[HSE06@PBE] ZrSi2N4 in P21/m, No. 11: computed band gap = 3.28 eV